Q: What does DFT (r2SCAN) give for Cd1 Cs1 Sb1 in P63/mmc?
A: The formation energy is -0.5 eV per atom.

Q: What does DFT (r2SCAN) give for Ca2 Pd3 Si1 in R-3m?
A: The resistivity from phonons at 300 K (in the basal plane) is 16.46 μΩ cm, the resistivity from phonons at 300 K (along c) is 7.810 μΩ cm, the electron-phonon coupling constant λ is 0.157 and the electrons' mean free path at 300 K is 19.80 nm.

Task: estimate the RPA@r2SCAN result for Mg1 N2 W1 in P63mc.
Answer: formation energy -0.6 eV per atom

Q: What does DFT (PBEsol) give for Cd1 Mg2 Se4 Zn1 in P-4m2 (+2% biaxial strain in the (110) plane)?
A: The calculated band gap is 1.4 eV.

Task: estimate the PBEsol+DMFT result for vanadium(IV) sulfide in R-3m (remark: not the ground state).
Answer: largest lasting moment of a d shell in the paramagnet 0.432 μB, largest instantaneous moment of a d shell 1.837 μB and mass enhancement of the quasiparticles 1.433

Task: estimate the HISS result for Ga1 In1 Y1 Zr1 in P4mm (on the lattice of ScZrInGa).
Answer: density of states within about 0.2 eV of the Fermi level 0.594 states/eV per atom

Q: What does DFT (PBEsol) give for Ge1 Sn1 Sr2 Zn2 in P-6m2?
A: The volume is 26 Å³ per atom.

Task: estimate the r2SCAN+rVV10 result for Ag1 S1 Tl1 in P4/nmm.
Answer: mean electron effective mass 0.18 electron masses